r2SCAN-D4//ωB97X-D3(BJ) predicts that the gas-phase dissociative ionization e⁻ + SiCl2(NCMe) → SiCl2⁺ + MeCN + 2 e⁻ (NCMe: acetonitrile) (remark: not checked against measurements) has a reaction threshold energy from thermochemistry at 0 K of 9.83 eV.
r2SCAN+rVV10+SOC gives substitutional Ta–S vacancy complex, with Ta at the Mo site, in freestanding monolayer 2H-MoS2 (remark: such values missed their lab check) a (+1/0) level relative to the valence band maximum of -0.29 eV, a (+1/0) level's depth below the conduction band minimum of 2.02 eV, a defect level ε(+1/0) with respect to the vacuum level of -6.41 eV, a (0/−1) level relative to the valence band maximum of 0.61 eV, a (0/−1) level's depth below the conduction band minimum of 1.12 eV and a defect level ε(0/-1) with respect to the vacuum level of -5.52 eV.
DD-PBE0 on r2SCAN geometries predicts that an interstitial K in organosilicate glass (SiCOH) with CH2 making up a quarter of the inter-silicon bridges (Fermi energy at midgap) (remark: not checked against measurements; the glass is a bond-switching model) has a q of the most stable charge state of 1 e.
ωB97X-D3(BJ) gives gaseous CH3OO⁺ (triplet, cation of: methylperoxyl radical) (remark: the ion is at best metastable) a bond distance d(C–H) of 1.088 angstrom, a bond distance d(C–O) of 1.632 angstrom and a R_O–O of 1.201 angstrom.
r2SCAN on r2SCAN+rVV10 geometries gives a C atom (bonded to 2 H, C and Zn; one of 2 alike) of intact adsorbed ZnEt2 on Si3N4(0001) (β phase, NH2: 6.0 nm⁻², NH: 6.0 nm⁻²) (0.67 nm⁻² coverage) a ground-state q_Bader(C) of -0.30 e, a final-state Bader charge of C, including the core-hole charge of -1.12 e, a ΔN_Bader of the adsorbate (core-hole state minus ground state, overestimates charge transfer) of 0.10 and a CLS_max − CLS_min for C 1s over like atoms (initial state) of 0.09 eV.
HSE06 (relaxed in HSE06) gives fluorine interstitial (F_i) in amorphous Ga-Zn oxide with Ga:Zn = 2:1 (fluoride site in the -1 state, F bound to 2 Ga (2.05, 2.05 Å), EF at the CB edge, ref. ½F2) (remark: a learned potential made the glass; not checked against measurements; one site in one model) a formation energy in charge state -1 of -3.43 eV.
r2SCAN+rVV10 gives a shorted TiC/KNbO3/TiC ferroelectric capacitor (tetragonal P4mm film, all layers (001)-oriented) (16 cation planes thick, ending in NbO2 below and KO above, rock-salt TiC strained to fit the film, abrupt single-domain model) (remark: not checked against measurements) a second in-plane principal strain ε2 of the electrode lattice-matched to the film (tension positive) of -8.1 % and a maximum principal strain of the electrode matched to the film (tensile positive) of -8.1 %.
ωB97X-D3(BJ) gives the reactant-side complex (gas-phase insertion, MoO2F2 + SiF2 → MoO2(SiF3)F) (S = 0) a ΔS with respect to the free reactants at 298 K and 1 bar of -160.0 J/(mol K), a bond length d_Mo–F of the additional bond between the two reacting species of 2.37 angstrom, a MBO(Mo–F) for the additional bond between reactants 1 and 2 of 0.21, a bond length d_O–Si of the additional bond between the two reacting species of 2.10 angstrom, a MBO(O–Si) for the additional bond between reactants 1 and 2 of 0.40 and a Hirshfeld fragment charge (first reactant) of 0.10 e.
rev-vdW-DF2 predicts that Pb lattice-matched in-plane to an Mg(0001) substrate (remark: the same calculation in r2SCAN+rVV10 missed its lab check on wetting; the program warned about an electronic state) has a −E_ads per atom for the first monolayer, relative to free atoms (positive = bound) of 3.13 eV.
RPBE//r2SCAN+rVV10 predicts that the clean AlN(10-10) surface after uptake of 2.2 Cl atoms/nm² (0.93 nm² supercell) has a ΔV_vac relative to the unmodified surface, referenced to the bulk-like potential in the slab interior of 0.58 eV.
optB88-vdW//r2SCAN+rVV10 gives the reaction O-H* + HfCl4 → O-HfCl3* + HCl at a full inhibitor layer of ethanethiol (bound by EtSH + OH* → C2H5S* + H2O; 3.3 per nm²), less one molecule per cell, on amorphous HfO2 surface with an OH density of 6.7 nm⁻² (surface cell area 1.19 nm²) (remark: not checked against measurements; one patch of a glass that a learned potential made) an ETS − E(separated reactants) of -0.60 eV, an activation barrier from the adsorbed state of 1.37 eV, an increase in TS energy caused by the inhibitor, relative to the uninhibited surface, each at its best site of 0.89 eV and an overall energy change of reaction from isolated reactants to isolated products of -0.53 eV.
r2SCAN ΔSCF on HSE06 geometries predicts that an Al atom (bonded to 3 O at 1.84 to 1.86 Å and 1 Zr at 3.18 Å; 1.6 Å from the defect's centre; 0.2 Å into the amorphous ZrO2 from the interface) at an O vacancy (charge 0; 1.7 Å into the amorphous ZrO2 from the interface) in a stack of amorphous Al2O3 capped with amorphous ZrO2 (remark: atoms' shifts narrowly missed their lab check; one small model of the interface; the frozen core made Al's shifts 12% off in test molecules; includes this model's interface dipole) has an Al 2p chemical shift from the average binding energy in the bulk-like region of the amorphous Al2O3 in the absence of the defect of -0.75 eV.
r2SCAN+rVV10 gives wurtzite Al0.75Sc0.25N:Zr with 6.25% cation-site substitution and 2.08% of cation sites vacant for charge compensation ((0001) film, biaxial strain ε = +2%, one Al32Sc12Zr3N48 quasirandom cell, no domain walls) an elastic stiffness coefficient C33, clamped-ion contribution of 350 GPa.
optB88-vdW//rev-vdW-DF2 predicts that CH3C(CH)NCCH3* dissociation to CH3C(CH)N* + CH3C* on CoSi2(111)-Si (remark: the same calculation in rev-vdW-DF2 missed its lab check) has an Ea from the adsorbed reactant of 0.87 eV.
HISS gives an O vacancy with added N near the interface of amorphous Al2O3 on amorphous InGaZnO4 (2.5 Å into the amorphous InGaZnO4 from interface 2) (remark: one site in one model; not checked against measurements) an energy required to remove the N atom to a free neutral atom at fixed defect charge 0 of 3.60 eV.
rev-vdW-DF2 predicts that TaP (I41md, No. 109) has a shortest P-P interatomic distance of 3.294 angstrom, a closest P-Ta contact of 2.526 angstrom and a shortest Ta-Ta interatomic distance of 3.294 angstrom.
rev-vdW-DF2 predicts that RhCl(PF3)2 on Si-terminated RhSi(011) (MnP prototype, axes b < a < c) (remark: this method missed its lab check) has an adsorption energy (negative values indicate binding) of -3.82 eV and an E_form (ref. Rh(s), HCl(g), HF(g), PH3(g), H2(g)) of -6.50 eV.
harmonic transition-state theory on rev-vdW-DF2 gives the dissociation of adsorbed HCHO into adsorbed HCO and H on Ir(111) (remark: this method missed its lab check on barriers; the saddle is mainly another motion than the bond's breaking) a base-10 logarithm of the forward reaction rate constant in s⁻¹ at 200 °C of 11.6, a base-10 logarithm of the forward reaction rate constant in s⁻¹ at 300 °C of 11.8, a base-10 logarithm of the forward reaction rate constant in s⁻¹ at 400 °C of 12.0, a log10(k_rev/s⁻¹) at 300 °C, per site at unit coverages of 4.8 and a log10 of the probability of reaction per surface impingement from the gas at 300 °C of 0.0.
r2SCAN on r2SCAN+rVV10 geometries gives a surface O atom (bonded to Si, and to Hf of the adsorbate; 0.3 Å below the adsorbate-free surface's top heavy atom) beside the adsorbed product of the step O-Hf(NEtMe)3* + H2O → O-Hf(NEtMe)2(OH)* + HNEtMe (earlier: Hf(NEtMe)4 binds at O-H and loses NEtMe as HNEtMe) on α-cristobalite SiO2(101) slab with single (Q3) silanols at a coverage of 4.9 nm⁻² (0.61 nm⁻² coverage) (remark: the product may have lower forms) a ground-state q_Bader(O) of -1.49 e and a final-state Bader charge of O, including the core-hole charge of -0.84 e.
r2SCAN on r2SCAN+rVV10 geometries gives a surface O atom (bonded to H, and to Si of the adsorbate; donating an H bond to O; 0.4 Å above the adsorbate-free surface's top heavy atom) beside reacted Si2H6 (split into SiH3 (on Si) and H4OSi (with OH from the slab, with no bond to the surface)) on OH/H-terminated Si(100)-(2×1) (one of each per dimer, all OH on the same side of the dimer row) (0.85 nm⁻² coverage) (remark: other products may be lower) a ground-state q_Bader(O) of -1.53 e and a final-state Bader charge of O, including the core-hole charge of -0.94 e.
harmonic transition-state theory on optB88-vdW//rev-vdW-DF2 predicts that the reaction Sc(cyclo[CCHCHCHCH])(Me-amd)(Cp)* → Sc(Me-amd)(Cp)* + cyclo[CCHCHCHCH]* on Al/Sc-terminated Al3Sc(111) (Me-amd: N,N'-dimethylacetamidinate) (remark: the same calculation in rev-vdW-DF2 missed its lab check on barriers) has a base-10 logarithm of the forward reaction rate constant in s⁻¹ at 200 °C of 6.7, a base-10 logarithm of the forward reaction rate constant in s⁻¹ at 300 °C of 7.6, a base-10 logarithm of the forward reaction rate constant in s⁻¹ at 400 °C of 8.3 and a log10(k_rev/s⁻¹) at 300 °C, per site at unit coverages of 7.9.
r2SCAN + T-matrix and Boltzmann transport gives H on As's site in cubic BAs (F-43m) (charge -1, 1 unpaired electron, H relaxed off the site, no free-carrier scattering, 1e20 defects/cm³) (remark: this method missed its lab check on dopants that give free carriers; leaves out scattering by the defect's spin or reorientation) a ⟨τph-def⁻¹⟩ at 1.5 THz (mass difference only) of 0.20 ns⁻¹, a ⟨τph-def⁻¹⟩ at 2 THz (mass difference only) of 0.59 ns⁻¹, a ⟨τph-def⁻¹⟩ at 3 THz (mass difference only) of 2.7 ns⁻¹, a ⟨τph-def⁻¹⟩ at 4 THz (mass difference only) of 8.3 ns⁻¹, a ⟨τph-def⁻¹⟩ at 6 THz (mass difference only) of 40 ns⁻¹ and a ⟨τph-def⁻¹⟩ at 8 THz (mass difference only) of 65 ns⁻¹.
r2SCAN+SOC + Boltzmann transport with a constant mean free path gives D024 ZrPt3 (P63/mmc) (r2SCAN structure) (remark: not checked against measurements) an orbital contribution to the transverse MR ratio (3-axis avg., B·λ = 100 T·nm) of 1.4 %, an orbital contribution to the transverse MR ratio (3-axis avg., B·λ = 1000 T·nm) of 68 %, an orbital LMR at B × MFP = 100 T nm (mean of three axes) of 0.27 % and an orbital LMR at B × MFP = 1000 T nm (mean of three axes) of 5.3 %.
CCSD(T)//ωB97X-D3(BJ) predicts that the reaction Ir(C2H4)(g) + e⁻ → Ir⁺(g) + C2H4(g) + 2e⁻ (remark: not checked against measurements; a large triples correction; a ground state's spin is unsure) has a reaction threshold energy from thermochemistry at 0 K of 10.70 eV.
HSE predicts that interstitial Pd in diamond-cubic Ge (Fd-3m) (remark: a lower state may be missing; a further charge may be stable; this method missed its lab check) has an only stable charge state of 0.00 e.
r2SCAN+rVV10 predicts that the reaction Al(iBu)3 → C12H26Al* + H* (by C-H scission; Al(iBu)3 = triisobutylaluminium) on clean W(110) (surface cell area 1.48 nm²) (remark: this method missed its lab check on barriers) has an activation barrier from the adsorbed state of 0.41 eV and an ETS − E(separated reactants) of -2.69 eV.
LAK on r2SCAN geometries predicts that an O atom (bonded to 1 In and 2 Ga at 1.86 to 2.23 Å) in amorphous InGaZnO4 of low density (5.24 g/cm³) (defect-free, quenched sample 3) (remark: such values missed their lab check; a learned potential made the glass) has an oxygen-17 quadrupolar coupling C_Q of 5.36 MHz.
HSE predicts that Sr2Pb3 (P4/mbm, No. 127) (r2SCAN-relaxed structure) has a resistivity–mean free path product for transport along a, constant-λ approximation of 21.1 ×10⁻¹⁶ Ω m², a ρ₀λ product along c (constant mean free path approximation) of 22.9 ×10⁻¹⁶ Ω m² and a ρ·λ (constant-MFP model, with ρ taken as 3/Tr σ) of 21.6 ×10⁻¹⁶ Ω m².
r2SCAN+rVV10 predicts that the reaction Si-O + HF → Si-F + H-O of one molecule with one Si-O bond in methyl-terminated OSG (SiCOH) with Me/Si ≈ 0.33 (Si30C10O55H30 cell) (one bond chosen as representative, 1.6 Å long, coordination 4 O at the attacked Si and 2 Si at the leaving O, angle at that O 164°) (remark: this method missed its lab check on reaction energies; the glass is a bond-switching model) has a Gibbs energy of reaction ΔrG (25 °C, all partial pressures 1 bar) of 0.41 eV, a Gibbs energy of reaction ΔrG (400 °C, all partial pressures 1 bar) of 0.97 eV and a Gibbs energy of reaction ΔrG (900 °C, all partial pressures 1 bar) of 1.70 eV.
rev-vdW-DF2 predicts that CNH2* dissociation into NH2* and C* on Ru(10-11) has a transition-state C–N bond length for the bond being broken of 2.14 angstrom, a magnitude of the imaginary frequency at the transition state in the rigid-slab approximation of 388 cm⁻¹, a net Bader charge on the adsorbate in the activated complex of -0.82 e and a ZPE correction to the forward barrier of -0.10 eV.
PBE0-D3(BJ)/SMD//B3LYP-D4 predicts that the reaction in which two HF molecules split the Si–O bond of Si(CH3)3–OSiH3 (a cluster model of a low-dielectric-constant organosilicate) in water (microsolvated by 3 additional H2O, c(preassociated etchant) = 1 mol/L, direct path without an adduct) (remark: this method missed its lab check) has a G(reactant complex) − G(separated reactants) at 25 °C of 24.2 kJ/mol, a free energy of activation for Si–F bond formation with Si–O bond cleavage and 5 hydrogen transfers at 25 °C, measured from the isolated reactants of 93.6 kJ/mol and a G(product complex) − G(separated reactants) at 25 °C of 17.9 kJ/mol.
PBEsol on r2SCAN+rVV10 geometries gives a freestanding (-201)-oriented film of θ-phase Al2O3 (C2/m, 2 cation layers thick) (orientation given in the axes of a 11.8 × 2.9 × 5.6 Å cell, both faces clean) (remark: not checked against measurements) an energy of the crystal that it was cut from relative to the bulk α (corundum, R-3c) phase of 94.7 meV per cation.